First-principles data

| Formula | Space group | Case | Theory | Remark | Result |
|---|---|---|---|---|---|
| chalcopyrite AgAlS2 | - | substitutional nickel on the aluminum site (NiAl), 1 out of 10 | DD-r2SCANH | - | calculated gap between filled and empty levels 1.779 eV; net spin moment of the cell 3 μB; largest spin moment on one atom 1.717 μB |
| TaNb7As3P5 | C2 | neutral As vacancy (next to 6 Nb), 32-atom cell | PBEsol | - | calculated gap between filled and empty levels 0.000 eV |
| ScCd3InO6 | R3m, rhombohedral | substitutional lead on the indium site (PbIn), 1 out of 4 | WC | doubtful: the moment doesn't fit the electron count, so bands are partly filled on this k-mesh | calculated gap between filled and empty levels 0.000 eV |
| Cd3PCl3 | Pm, monoclinic | substitutional lithium on the cadmium site (LiCd) (site 2 of 3), 1 out of 12 | HSE06 | - | calculated gap between filled and empty levels 0.000 eV |
| Ga3NPAs | P3m1, trigonal | substitutional antimony on the arsenic site (SbAs) (site 1 of 2), 1 out of 8 | r2SCAN | - | calculated gap between filled and empty levels 0.000 eV |
| orthorhombic CuGeO3 | - | substitutional iron on the germanium site (FeGe), 1 out of 6 | HSE06 | not the ground state | calculated gap between filled and empty levels 0.000 eV |
| Hf4S2Se5Te | Pm, monoclinic | - | HSE06+D3(BJ) | - | calculated gap between filled and empty levels 0.432 eV |
| Ga3AlTeSe3 | P3m1, trigonal | neutral vacancy on the aluminum sublattice (VAl) (next to 1 Ga and 3 Te), supercell of 64 atoms | HSE06+D3(BJ) | doubtful: a missing or small moment may come from starting with too little spin, or none | calculated gap between filled and empty levels 0.000 eV; net spin moment of the cell 0.000 μB; largest spin moment on one atom 0.000 μB |
| Ag8Cd4Sn4Te15Se | Cm, monoclinic | - | LDA | - | calculated gap between filled and empty levels 0.000 eV |
| Rb2PdF2Cl2 | Pmm2, orthorhombic | substitutional cesium on the rubidium site (CsRb) (site 2 of 2), 1 out of 8 | HSE06 | - | calculated gap between filled and empty levels 3.538 eV |
| ReI3 | P21/m, monoclinic | substitutional tungsten on the rhenium site (WRe) (7-fold site), 1 out of 6 | HSE06 | - | calculated gap between filled and empty levels 0.764 eV; net spin moment of the cell 1 μB; largest spin moment on one atom 0.752 μB |
| rock salt MgSe | - | substitutional nickel on the magnesium site (NiMg), 1 out of 27 | mTASK | - | calculated gap between filled and empty levels 1.803 eV |
| Ga6N2P3As | P3m1, trigonal | - | r2SCAN+D3(BJ)-ATM | - | calculated gap between filled and empty levels 0.000 eV |
| Si6CGe5 | P1 | neutral Ge vacancy (site 3 of 3), 36-atom cell | PBEsol | - | calculated gap between filled and empty levels 0.000 eV |
| Sr2SnO4 | P42/ncm | Ru substituting for Sr, 1 in 8 | r2SCAN | - | calculated gap between filled and empty levels 0.790 eV |
| Tl3FeCl5 | Fmmm, orthorhombic | neutral vacancy on the thallium sublattice (VTl) (9-fold site), supercell of 36 atoms | HSE06 | - | calculated gap between filled and empty levels 0.000 eV; net spin moment of the cell 17 μB |
| Hg7ZnTe8 | Amm2 | Al substituting for Hg (site 2 of 4), 1 in 14 | r2SCAN | - | calculated gap between filled and empty levels 0.000 eV |
| WMoAl2N4 | P3m1, trigonal | substitutional carbon on the nitrogen site (CN) (next to 4 Al), 1 out of 16 | r2SCAN+SOC | - | calculated gap between filled and empty levels 0.000 eV |
| Cd2STe | R3m, rhombohedral | neutral cadmium-on-tellurium antisite (CdTe) (site 2 of 4), supercell of 48 atoms | HSE06 | doubtful: the moment doesn't fit the electron count, so bands are partly filled on this k-mesh | calculated gap between filled and empty levels 0.000 eV; net spin moment of the cell 1.5 μB; largest spin moment on one atom 0.163 μB |
| alpha-As2Te3 | - | substitutional gold on the arsenic site (AuAs) (6-fold site), 1 out of 12 | HSE06 | - | calculated gap between filled and empty levels 0.076 eV |
| molybdite (MoO3) | - | substitutional silver on the molybdenum site (AgMo), with 25% silver | LDA | - | calculated gap between filled and empty levels 0.000 eV |
| kyanite (Al2SiO5) | - | substitutional ruthenium on the silicon site (RuSi) (site 1 of 2), 1 out of 4 | PBEsol | - | calculated gap between filled and empty levels 0.846 eV |
| Fe3Al2Si3 | P-1, triclinic | substitutional tungsten on the iron site (WFe) (8-fold site), 1 out of 12 | r2SCAN+rVV10 | doubtful: the moment doesn't fit the electron count, so bands are partly filled on this k-mesh | calculated gap between filled and empty levels 0.000 eV |
| PbCdSn2Se4 | Pm, monoclinic | substitutional antimony on the tin site (SbSn) (site 2 of 2), 1 out of 8 | LDA | - | calculated gap between filled and empty levels 0.000 eV |
| InGa5As3Sb3 | Cm, monoclinic | substitutional mercury on the gallium site (HgGa) (site 4 of 5), with 10% mercury | N12 | - | calculated gap between filled and empty levels 0.000 eV |
| chalcopyrite CuAlS2 | I-42d | Pd substituting for Al, 1 in 8 | r2SCAN | - | calculated gap between filled and empty levels 0.000 eV |
| RbCl3 | P-1, triclinic | substitutional sulfur on the chlorine site (SCl) (site 2 of 3), 1 out of 18 | PBEsol | - | calculated gap between filled and empty levels 0.634 eV |
| InGaP2 | R3m, rhombohedral | neutral phosphorus-on-indium antisite (PIn) (site 1 of 4), supercell of 48 atoms | HSE06 | - | calculated gap between filled and empty levels 0.442 eV; net spin moment of the cell 0.000 μB; largest spin moment on one atom 0.000 μB |
| KLiZnO2 | C2/m, monoclinic | substitutional iron on the zinc site (FeZn), 1 out of 6 | PBE0 | - | calculated gap between filled and empty levels 2.973 eV; net spin moment of the cell 4 μB; largest spin moment on one atom 3.548 μB |
| Nb2AsP | C2, monoclinic | - | BEEF-vdW | - | calculated gap between filled and empty levels 0.000 eV |
| In3Al3N4P2 | P1, triclinic | substitutional sulfur on the phosphorus site (SP) (next to 4 Al), 1 out of 4 | HSE06 | - | calculated gap between filled and empty levels 0.000 eV |
| In3Ga2P2Sb3 | Cm, monoclinic | neutral gallium-on-phosphorus antisite (GaP) (next to 4 In), supercell of 30 atoms | HSE06 | doubtful: the moment doesn't fit the electron count, so bands are partly filled on this k-mesh | calculated gap between filled and empty levels 0.000 eV; net spin moment of the cell 1 μB; largest spin moment on one atom 0.127 μB |